Computed values

Q: What does HSE give for a Sc6Se5S(010) slab (C2/m, No. 12) (5.7 Å film)?
A: The average DOS within approximately ±0.2 eV of the Fermi level is 0.420 states/eV per atom.

Task: estimate the GGA-PBEsol result for a Hf2VCN2(11-20) slab (P3m1, No. 156) (9.4 Å film).
Answer: average DOS within approximately ±0.2 eV of the Fermi level 0.394 states/eV per atom